With PBEsol on HSE06 geometries, we obtain for titanium at the hafnium position adjacent to silicon at the hafnium position in m-hafnium dioxide (charge +1, spin 1/2, about C1 symmetry, nucleus: Hf with 7 O at 2.05 to 2.23 Å, 3.71 Å from the atom with the most spin) (remark: a lower, rearranged state exists; the isotropic part lacks core polarization) an isotropic ¹⁷⁷Hf hyperfine coupling a of -7.61 MHz and an axial ¹⁷⁷Hf hyperfine coupling b (A∥ = a + 2b) of 0.34 MHz.